Task: estimate the r2SCAN result for NbNiP in Pnma, #62.
Answer: density 7.86 g/cm³, energy above competing phases -33 meV/atom, cohesive energy 5.74 eV/atom and states at Fermi level 0.17 per eV per atom

Task: estimate the LAK result for Na2LiP in P63/mmc, #194.
Answer: density 1.78 g/cm³ and energy above competing phases -9 meV/atom

Q: What does r2SCAN give for Ca3MgSi2O8 (tricalcium magnesium disilicate) in C2/c, #15?
A: The density is 3.33 g/cm³, the energy above competing phases is 18 meV/atom and the cohesive energy is 6.11 eV/atom.
As measured, Ca3MgSi2O8 (merwinite, P21/c) has a density of 3.33 g/cm³.

Q: What does r2SCAN+rVV10 give for RbC3F in R-3m, #166?
A: The density is 3.12 g/cm³ and the cohesive energy is 6.03 eV/atom.

Q: What does r2SCAN give for IrBS3 in C2/m?
A: The density is 6.58 g/cm³, the cohesive energy is 4.78 eV/atom and the states at Fermi level is 0.04 per eV per atom.

Task: estimate the PBE result for MgIn2Br4 in Fd-3m, #227.
Answer: density 3.62 g/cm³, energy above competing phases 50 meV/atom and cohesive energy 2.65 eV/atom

Task: estimate the r2SCAN+rVV10 result for IrSeBr in Pmn21.
Answer: density 9.22 g/cm³, energy above competing phases 213 meV/atom and cohesive energy 4.09 eV/atom

Task: estimate the r2SCAN result for RbKYNbO5 in P4/nmm, #129.
Answer: density 4.38 g/cm³ and cohesive energy 5.79 eV/atom